First-principles data

tetragonal Sn₂Rh in I4/mcm by LAK -> calculated energy band gap 0.00 eV [lab value: band gap 0 eV (C16, a metal, no gap)]
LiBaYICl5 in P1 by PET-OMat-S (machine-learned potential) (remark: without LO-TO splitting) -> highest phonon wavenumber at q = 0 (without LO–TO splitting) 257 cm-1
orthorhombic SnCa₂O₄ in Pnma by DFT-r2SCAN -> calculated energy band gap 3.01 eV [lab value: SnCa2O4 (Pbam): band gap 5.05 eV]
orthorhombic ZnPt₂Ca₂ in Immm by DFT-PBEsol -> V/N 20.4 Å3/atom
rhombohedral Al₂Ti₂HfN₅ in R3̄m by DFT-HSE06 -> formation energy from the elements -1.51 eV atom⁻¹
rhombohedral Ge₆Si₃C in R3m by vdW-DF -> N(E) within ~0.2 eV of EF 0.055 states/eV per atom
CI3F3Si in C2/m, at 4.5 GPa by HSE06+D3 -> calculated minimum vertical band gap 3.514 eV, hole conductivity effective mass (directional harmonic mean) 1.393 m_0
CaAgZnSi2 in F222, I-4m2 order by SCAN+rVV10 -> calculated energy band gap 0.00 eV
L12 YPt3 in Pm-3m by DFT-r2SCAN -> N(E) within ~0.2 eV of EF 0.703 states/eV per atom, ⟨vF⟩ 4.198 10⁵ m/s
ScCu4As2 in P42/mnm by DFT-HSE06 -> calculated energy band gap 0.00 eV
orthorhombic AlIn₇Sb₈ in Amm2 by DFT-r2SCAN -> V/N 34.4 Å3/atom
RbInBiH in P3m1, on the lattice of RbGaBiH by MACE-MPA-0 (machine-learned potential) -> G_VRH 11.54 GPa, Young's modulus E in the Hill approximation 31.17 GPa, c11 60.47 GPa, c12 33.04 GPa, c13 28.62 GPa, c33 33.34 GPa
monoclinic AgRbCsAs in P2₁/m by rSCAN -> hole conductivity effective mass (directional harmonic mean) 1.701 m_0
trirutile VTa₂O₆ by DFT-PBEsol (remark: not the ground state) -> net magnetization 0.32 μB per atom
Fe2Cu4InGa in P4/mmm, on the lattice of Fe2Rh4InGa by MGGAC -> net magnetization 0.77 μB per atom
tetragonal CuLa₃N₃ in P4/mmm by DFT-r2SCAN -> formation energy from the elements -1.29 eV atom⁻¹
monoclinic AuSr₂AsO₆ in C2/m, (010) in-plane biaxial strain of +0.75% by LMBJ (remark: doubtful) -> hole conductivity effective mass (directional harmonic mean) 3.405 m_0
monoclinic C₅H₅FIN in P2₁/m, at p = 3 GPa by HSE06+D3 -> maximum distance from C to its first-shell neighbors 1.365 Å, relative volume variation -18.65 %
Cu2TiSe2Te in Imm2, +1.5% biaxial strain in the (001) plane by DFT (LDA) -> hole conductivity effective mass (directional harmonic mean) 0.561 m_0
tetragonal AlNi₂Hf₂As in I4̄2d by DFT-r2SCAN -> calculated energy band gap 0.67 eV
tetragonal PdRhLaSbAs in P4/nmm by DFT-PBEsol -> V/N 20.2 Å3/atom
Ni3AgIn5 in I-4m2 by DFT (LDA) -> V/N 18.1 Å3/atom
Ni3Au4 in I4/mmm, spins alternating (110) planes by DFT-PBEsol -> N(E) within ~0.4 eV of EF 1.327 states/eV per atom, maximum atom-resolved spin moment 0.000 μ_B, energy with respect to the ferromagnetically initialized state 9.75 meV per Ni atom
monoclinic W₄S₃Se₅ in Pm by r2SCAN+D3(BJ) -> calculated energy band gap 1.06 eV